Calculated properties

With GW (G₀W₀@r2SCAN), we obtain for a Br-on-O substitution in hexagonal perovskite BaNiO3 (doped with 5.56% bromine) a calculated HOMO-LUMO energy gap ΔE_HL of 0.876 eV.
With r2SCAN+rVV10, we obtain for inverse perovskite Sr3SnO a calculated HOMO-LUMO energy gap ΔE_HL of 0.000 eV.
With r2SCAN, we obtain for Pb substituting for Sb (site 2 of 2) in CaSb (R3m) (1 in 16) a calculated HOMO-LUMO energy gap ΔE_HL of 0.000 eV.
Calculations on neutral As on the Nb site (site 5 of 5) in As2 Nb5 P4 Ta1 (#1) (48-atom host supercell) with SCAN+rVV10 yield a calculated HOMO-LUMO energy gap ΔE_HL of 0.000 eV.
Calculations on a P-on-Se substitution in La2 Se3 (#167) (doped with 16.7% phosphorus) with DD-RSH-CAM yield a calculated HOMO-LUMO energy gap ΔE_HL of 1.409 eV, a net μ_spin per cell of 1 μ_B and a maximum local spin moment of 0.332 μ_B.
With PBEsol+U, we obtain for a neutral vacant O site (site 1 of 6) in Nb1 O5 V1 (#5) (28-atom host supercell) a calculated HOMO-LUMO energy gap ΔE_HL of 1.067 eV.
With r2SCAN+D4, we obtain for Cd1 Hg2 S1 Se2 (#8) a calculated HOMO-LUMO energy gap ΔE_HL of 0.109 eV.
With PBEsol+D3(BJ), we obtain for a Sb-on-Ge substitution in cubic antiperovskite Ca3GeO (#221) (1 out of 8) a calculated HOMO-LUMO energy gap ΔE_HL of 0.000 eV.
With r2SCAN+SOC, we obtain for S4 Sn3 Te4 Ti1 (#8) a calculated HOMO-LUMO energy gap ΔE_HL of 0.000 eV.
Calculations on neutral Se on the Hg site in Hg1 Se1 (#62) (32-atom host supercell) with rVV10 yield a calculated HOMO-LUMO energy gap ΔE_HL of 0.144 eV.
With rVV10, we obtain for a vanadium-on-Hf substitution in Hf1 Se8 Sn1 Zr2 (#164) (1 out of 4) (remark: doubtful: the moment doesn't fit the electron count, so bands are partly filled on this k-mesh) a calculated HOMO-LUMO energy gap ΔE_HL of 0.000 eV.
With DD-r2SCANH, we obtain for a Lu-on-Nb substitution in zeta-Nb2O5 (1 out of 8) a calculated HOMO-LUMO energy gap ΔE_HL of 0.841 eV, a net μ_spin per cell of 2 μ_B and a maximum local spin moment of 0.780 μ_B.
With vdW-DF, we obtain for a neutral vacant Si site (site 2 of 4) in ordered Sn0.0625Si0.4375Ge0.5 (#111) (32-atom host supercell) a calculated HOMO-LUMO energy gap ΔE_HL of 0.000 eV.
With HSE06, we obtain for a neutral Si vacancy (site 5 of 6) in SnGe3Si6 (Cm) (30-atom cell) (remark: doubtful: the moment doesn't fit the electron count, so bands are partly filled on this k-mesh) a calculated HOMO-LUMO energy gap ΔE_HL of 0.000 eV, a net μ_spin per cell of 1 μ_B and a maximum local spin moment of 0.072 μ_B.
With HSE06, we obtain for a Bi-on-Te substitution (next to 3 As) in As2 Sn2 Te5 (#164) (1 out of 20) a calculated HOMO-LUMO energy gap ΔE_HL of 0.000 eV.
With LDA, we obtain for a Se-on-As substitution (site 4 of 8) in Al3 As8 Ga2 In3 (#8) (1 out of 24) a calculated HOMO-LUMO energy gap ΔE_HL of 0.000 eV.
With HSE06, we obtain for a Cl-on-O substitution (6-fold site) in Ca4 F2 O3 (#12) (1 out of 9) a calculated HOMO-LUMO energy gap ΔE_HL of 0.580 eV and a maximum local spin moment of 0.041 μ_B.
With HSE06, we obtain for As2 Ga3 N1 (#25) a calculated HOMO-LUMO energy gap ΔE_HL of 0.000 eV.
With r2SCAN+rVV10, we obtain for In6Al2P5Sb3 (Pm) a calculated HOMO-LUMO energy gap ΔE_HL of 0.000 eV.
With LDA, we obtain for a Ni-on-Cu substitution in Ba2 Cu2 S1 Se2 (#12) (1 out of 8) a calculated HOMO-LUMO energy gap ΔE_HL of 0.000 eV.
With HLE17, we obtain for a neutral vacant Ni site (next to 3 Hf, 4 Si and 1 Ti) in Hf1 Ni2 Si2 Ti1 (#160) (24-atom host supercell) a calculated HOMO-LUMO energy gap ΔE_HL of 0.070 eV.
With HSE06, we obtain for a neutral native Sb interstitial in Al1 As6 Ga6 Sb1 (#160) (42-atom host supercell) a calculated HOMO-LUMO energy gap ΔE_HL of 0.000 eV.
With HSE06, we obtain for Cr1 F5 (#15) a calculated HOMO-LUMO energy gap ΔE_HL of 2.425 eV and a maximum local spin moment of 0.884 μ_B.
Calculations on Ga substituting for Ti in TiS2 (I41/amd) (1 in 8) with TM yield a calculated HOMO-LUMO energy gap ΔE_HL of 0.000 eV.
With HSE06, we obtain for a Sb-on-Te substitution (site 4 of 6) in Cd6 Hg1 Se1 Te6 (#160) (1 out of 18) a calculated HOMO-LUMO energy gap ΔE_HL of 0.000 eV.
Calculations on an Al-on-Sn substitution in Ge6 Se3 Sn1 Te4 (#8) (1 out of 4) with r2SCAN yield a calculated HOMO-LUMO energy gap ΔE_HL of 0.000 eV.
With HSE06, we obtain for N substituting for O (site 4 of 4) in LaTiP2O8 (C2) (1 in 32) a calculated HOMO-LUMO energy gap ΔE_HL of 2.537 eV, a net μ_spin per cell of 3 μ_B and a maximum local spin moment of 0.755 μ_B.
Calculations on a neutral Si vacancy (site 1 of 2) in Ge2Si (P21) (24-atom cell) with mBEEF yield a calculated HOMO-LUMO energy gap ΔE_HL of 0.000 eV.
With PBEsol, we obtain for a neutral vacant Bi site in Bi1 Sb1 Te1 (#62) (24-atom host supercell) a calculated HOMO-LUMO energy gap ΔE_HL of 0.000 eV.
With OFR2, we obtain for Al4 As2 In1 Sb3 (#160) a calculated HOMO-LUMO energy gap ΔE_HL of 0.000 eV.
With PBEsol, we obtain for an As-on-Se substitution in Hg4 S1 Se2 Te1 (#25) (1 out of 8) a calculated HOMO-LUMO energy gap ΔE_HL of 0.000 eV.
Calculations on Ag3 As2 N1 O7 Sc1 (#8) (widely separated impurity pair) with r2SCAN yield a calculated HOMO-LUMO energy gap ΔE_HL of 0.246 eV.